First-principles data

| Crystal | Case | Method | Remark | Equilibrium defect charge state across the full band gap of ZnO [e] |
|---|---|---|---|---|
| V_O defect in the vicinity of the interface between a-Al2O3 and the (11-20) surface of ZnO | 0.5 Å into the a-Al2O3 from interface 1 | DFT-HSE06 | one site in one model; shallow levels aren't counted; a lower structure may be missing | 2 |